First-principles data

Crystal & Symmetry & System & Method & Remark & Result \\
\hline
Al2Si2O7 & C2/c & aluminum interstitial & HSE06 & - & (3+/1+) defect level above the top of the valence band 5.16 eV; (3+/1+) defect level below the bottom of the conduction band 2.02 eV \\
Sr2RhF8(010) slab & C2/m & outermost layer 2 F, subsurface Sr2RhF4, from the bulk band edges & r2SCAN & - & electron affinity (EA) 6.7 eV \\
Ti4CrC5 & R-3m & (10-11) surface, ending in half a plane of Ti over half a plane of C, Ti, C, half a plane of Ti and C & r2SCAN & - & work function 3.9 eV \\
LaRh0.5Co1.5Ge2 & I4/mmm & random alloy & r2SCAN & - & cell volume per atom 18 Å^3/atom \\
beta-Ga2O3 & - & complex formed by gallium-site germanium and oxygen-site chlorine & HSE06 & shallow levels aren't counted & most positive stable net charge 2 e; lowest charge at which the defect is stable 0 e \\
spinel CuCr2Se4(111) slab & - & outermost layer a half-occupied layer of Cr, subsurface Cu & r2SCAN & - & change in distance of the outermost Cr atoms from the slab midplane on relaxation -0.29 angstrom \\
ordered Hf0.5Zr0.5O2 & Pc & complex formed by hafnium-site tungsten and hafnium-site scandium, chemically ordered alloy & r2SCAN & some electrons of Sc_Hf–W_Hf(-4) may be the host's own & (2-/4-) defect level above the top of the valence band 4.24 eV \\
tungstenite (WS2) & P63/mmc & sulfur-site silicon & r²SCAN+rVV10 with HSE06 band edges & - & FWHM at 300 K of the luminescence from hole capture by a centre of charge -2 0.23 eV \\